DFT results

V5O12 [P2_1/c] by r2SCAN+U shifted to the HSE06 gap => refractive index at long wavelengths 2.30, electronic permittivity 5.31, refractive index at 589 nm 2.62, birefringence at long wavelengths 0.077, birefringence at 589 nm 0.488, onset of direct absorption at 1 per μm 2.00 eV
Rb2Pt3USe6 [Fmmm] by r2SCAN+rVV10 => electron mass (along a) 1.1 m_e, electron mass (along c) 1.6 m_e, electron mass (along b) 46 m_e